Computed values

crystal & symmetry & functional & DOS at the Fermi level [per eV per atom] \\
\hline
ZnCu3Pd2 & C2/m & r²SCAN & 0.29 \\
MoZn3 & Pm-3m & r²SCAN & 0.21 \\
BiGe4Te5 & Immm & r2SCAN+rVV10 & 0.37 \\
Hf2Nb2C3 & C2/m & r²SCAN & 0.30 \\
Y4Co4Al & C2/m & r²SCAN & 0.70 \\
Sn3Y8SbTe4 & R-3m & r2SCAN+rVV10 & 0.19 \\
Sn2InAgBa & I4mm & r²SCAN & 0.37 \\
AlTi4GeC2 & P-6m2 & r²SCAN & 0.38 \\